Formula, Space group, System, Theory, Cell volume per atom [Å³ per atom]
Au2AgNiIn2, C2, +2% biaxial strain in the (010) plane, r2SCAN, 19